Formula & Symmetry & Theory & Remark & Theoretical absorption onset energy minus bandgap [eV] & Direct absorption onset at α = 10 μm⁻¹ [eV] & Direct optical absorption coefficient α at λ = 589 nm [per μm] & Ideal solar cell efficiency for a 0.5 μm thick absorber with direct absorption only [%] \\
\hline
Cs3HoSc2Te6 & C2/m & r2SCAN+rVV10 shifted to the HSE06 gap & 4f levels left out & 0.71 & 2.48 & 0.00 & 10.0 \\
Cs2CaEuSb2 & P-4m2 & r2SCAN+rVV10 shifted to the HSE06 gap & - & 0.09 & 2.44 & 1.2 & 20.0 \\
Tl3AgS2 & C2/m & r2SCAN+rVV10 shifted to the HSE06 gap & - & 0.47 & 1.94 & 13 & 19.4 \\
CsGdCdTe3 & Cmcm & r2SCAN+rVV10 shifted to the HSE06 gap & - & 0.25 & 2.96 & 0.00 & 11.7 \\
TlTiVO6 & P42nm & r2SCAN shifted to the HSE06 gap & - & 0.48 & 2.63 & 0.015 & 11.7 \\
NaCeAgS3 & P21/m & r2SCAN shifted to the HSE06 gap & - & 0.12 & 2.00 & 17 & 24.7 \\
RbCeMnO4 & Imma & r2SCAN+U shifted to the HSE06 gap & - & 0.36 & 3.72 & 0.00 & 8.4 \\
KAsS3 & P21 & r2SCAN+rVV10 shifted to the HSE06 gap & - & 0.07 & 3.14 & 0.00 & 7.8 \\
YbBi2O4Br & P4/mmm & r2SCAN shifted to the HSE06 gap & - & 1.06 & 4.56 & 0.00 & 2.8 \\
ZnAmCl4 & I41/a & r2SCAN+rVV10 shifted to the HSE06 gap & - & 0.27 & 2.93 & 0.00 & 8.4 \\
HgU2I6 & P-31m & r2SCAN+rVV10 shifted to the HSE06 gap & - & 0.09 & 2.53 & 0.00 & 11.4 \\
BaCu2SiS4 & I222 & r2SCAN shifted to the HSE06 gap & - & 0.75 & 3.54 & 0.00 & 9.4 \\
Mg2V3O8 & C2/m & r2SCAN+U shifted to the HSE06 gap & - & 0.34 & 2.93 & 0.00 & 8.6 \\
Li3NdHo2Te6 & C2/m & r2SCAN+rVV10 shifted to the HSE06 gap & 4f levels left out & 1.25 & 2.82 & 0.00 & 5.0 \\
TbYbS3 & Cmcm & r2SCAN shifted to the HSE06 gap & 4f levels left out & 0.09 & 1.83 & 58 & 26.9 \\
K2As & R-3m & r2SCAN+rVV10 shifted to the HSE06 gap & - & 0.15 & 2.17 & 9.0 & 14.6 \\
RbCoScS3 & P21/m & r2SCAN shifted to the HSE06 gap & - & 0.52 & 2.75 & 0.00 & 6.3 \\
CsK2TaPo4 & I-42m & r2SCAN shifted to the HSE06 gap + SOC & - & 0.05 & 1.96 & 14 & 31.5 \\
C28H26N4O4 & P-1 & r2SCAN+rVV10 shifted to the HSE06 gap & - & 0.01 & 3.32 & 0.00 & 2.2 \\
LaTmS3 & P21/m & r2SCAN shifted to the HSE06 gap & 4f levels left out & 0.93 & 3.46 & 0.27 & 9.9 \\
ordered InTe0.5S2.5 & P1 & r2SCAN+rVV10 shifted to the HSE06 gap & - & 0.21 & 2.94 & 0.00 & 6.9 \\
Nb3O5 & Cc & r2SCAN shifted to the HSE06 gap & - & 0.06 & 0.88 & 37 & 23.1 \\
CsCoPdF6 & Imma & r2SCAN+U shifted to the HSE06 gap & - & 0.03 & 2.43 & 5.1 & 22.6 \\
Rb3CeDy3Se8 & R-3m & r2SCAN+rVV10 shifted to the HSE06 gap & 4f levels left out & 0.41 & 2.58 & 0.15 & 14.4 \\
Na3PaTi2S6 & C2/m & r2SCAN shifted to the HSE06 gap & - & 0.06 & 1.40 & 36 & 31.2 \\
CsK2TeCl & Cmcm & r2SCAN+rVV10 shifted to the HSE06 gap & - & 0.27 & 4.07 & 0.00 & 5.9 \\
KCaRuCl6 & P-31c & r2SCAN+rVV10 shifted to the HSE06 gap & - & 0.05 & 4.22 & 0.00 & 7.6 \\
Mg3Mn2O8 & Cmce & r2SCAN+U shifted to the HSE06 gap & - & 0.17 & 3.17 & 0.00 & 5.5 \\
SrRhF6 & R-3 & r2SCAN shifted to the HSE06 gap & - & 0.13 & 2.39 & 0.00 & 4.6 \\
Ca2CdSb2 & Pnma & r2SCAN+rVV10 shifted to the HSE06 gap & - & 0.55 & 2.17 & 7.3 & 16.3 \\
Bi2O3 & P42/nmc & r2SCAN shifted to the HSE06 gap & - & 0.39 & 3.90 & 0.00 & 6.4 \\
perovskite MnVO3 & Pnma & r2SCAN+U shifted to the HSE06 gap & - & 0.07 & 2.50 & 2.4 & 27.7 \\